Simulation summary

Within r²SCAN+rVV10, K₂CuBr₃ (#62) is found to have a hole effective mass along [010] of 1.9 m0, a hole effective mass along a of 33 m0 and a hole effective mass along the c axis of 36 m0.

Within r²SCAN+rVV10, CoFeS₂ (#39) is found to have a hole effective mass along [010] of 3.2 m0, a hole effective mass along a of 8.6 m0 and a hole effective mass along the c axis of 27 m0.

Cs₃PaTe₈ (#121) was studied in r²SCAN+rVV10, where its ab-plane hole mass equals 1.1 m0 and its hole effective mass along the c axis equals 1.1 m0.

Within DFT (r2SCAN), SrAg2PuF8 (Pmmm) is found to have a hole effective mass along [010] of 9.0 m0, a hole effective mass along the c axis of 9.5 m0 and a hole effective mass along a of 42 m0.

Within r²SCAN+rVV10, BaLaCuSe3 (Pnma) is found to have a hole effective mass along [010] of 1.0 m0, a hole effective mass along the c axis of 1.4 m0 and a hole effective mass along a of 2.0 m0.

Within DFT (r2SCAN), Rb₃AlO₃ (#12) is found to have a valence-band hole effective mass at an angle of 23° to the reciprocal axis c* of 8.4 m0, a hole mass 23° off the a-axis of 11 m0 and a hole effective mass along [010] of 16 m0.

Tl₂SmErS₄ (#10) was studied in r²SCAN+rVV10, where its hole effective mass mh* normal to the (001) plane equals 0.20 m0, its hole effective mass along [010] equals 0.57 m0 and its hole effective mass along a equals 0.58 m0.

Na2GaBS4 (I-4) was studied in DFT (r2SCAN), where its ab-plane hole mass equals 0.98 m0 and its hole effective mass along the c axis equals 0.45 m0.

Within DFT (r2SCAN), FrAm(PO₄)₂ (#12) is found to have a hole effective mass along [010] of 1.1 m0 and a hole mass 2° off the a-axis of 4.6 m0.

Within r²SCAN+rVV10, Ba₂OSe (#36) is found to have a hole effective mass along a of 1.6 m0, a hole effective mass along [010] of 2.5 m0 and a hole effective mass along the c axis of 2.7 m0.

YCdInS₄ (#74) was studied in DFT (r2SCAN), where its hole effective mass along [010] equals 0.66 m0, its hole effective mass along a equals 1.5 m0 and its hole effective mass along the c axis equals 1.6 m0.

Within DFT (r2SCAN), SrCuSeF (#129) is found to have an ab-plane hole mass of 0.70 m0.

ordered Rb₁.₅Na₀.₅HgH₄ (#164) was studied in DFT (r2SCAN), where its ab-plane hole mass equals 2.8 m0 and its hole effective mass along the c axis equals 1.0 m0.

Within r²SCAN+rVV10, Tl3Ho2PuS6 (C2/m) is found to have a hole effective mass along [010] of 30 m0 and a hole effective mass along a of 47 m0.

Within DFT (r2SCAN), K₄AcPu₃O₁₂ (#139) is found to have an ab-plane hole mass of 9.5 m0 and a hole effective mass along the c axis of 1.8 m0.

Rb₃Tb₃TeS₈ (#166) was studied in r²SCAN+rVV10, where its ab-plane hole mass equals 0.83 m0 and its hole effective mass along the c axis equals 9.8 m0.